First-principles data

* amorphous HfO2 between TiN(001) electrodes with 5.2 more O per nm², Hf atom (bonded to 7 O at 2.09 to 2.23 Å and 1 N at 2.66 Å; 2.6 Å into the amorphous HfO2 from the electrode's outer plane) in a stack: LAK ΔSCF on r2SCAN geometries (remark: atoms' shifts narrowly missed their lab check; one small model of the interface; the stack has a lower, rebuilt form; the oxide's binding energies are probably too high) ΔBE (Hf 4f, Fermi-referenced solid minus vacuum-referenced HfF4 gas) -8.69 eV